Calculated properties

Task: estimate the r2SCAN result for InNiPdTi (No. 216).
Answer: V/N 15.3 Å³ per atom

Task: estimate the LDA (VWN) result for BeCdTe4Zn2 (No. 111).
Answer: calculated minimum direct energy gap 1.162 eV

Task: estimate the SCAN+rVV10 result for ZrHfN2 (R-3m) (on the lattice of YHfN2).
Answer: density of states N(E) averaged over approximately EF ± 0.2 eV 0.327 states/eV per atom and avg. Fermi velocity vF 7.491 10⁵ m/s

Q: What does TASK give for Li3RhO4 (Cmmm) (-2% biaxial strain in the (010) plane)?
A: The calculated bandgap is 0.79 eV.

Q: What does r2SCAN give for Ag2Al4CuRh (No. 156)?
A: The V/N is 15.6 Å³ per atom.

Q: What does r2SCAN give for Cu5Ta (No. 123)?
A: The bulk resistivity at room temperature is 13.9 μΩ cm.

Task: estimate the PET-OMAD-S (machine-learned potential) result for AgCa6Pt (No. 38).
Answer: wavenumber of the lowest-lying optical phonon at the Brillouin zone centre (negative if imaginary) 54.82 cm^-1

Q: What does PET-OMAD-S (machine-learned potential) give for GePbPt4Sn2Zr4 (No. 8)?
A: The G_VRH is 59.00 GPa, the Hill Young's modulus EH is 154.6 GPa, the Γ-point frequency of the computational cell's topmost phonon branch is 225.9 cm^-1, the νH is 0.310, the polycrystalline longitudinal sound velocity is 4.413 km s⁻¹ and the shear sound speed (polycrystalline) is 2.315 km s⁻¹.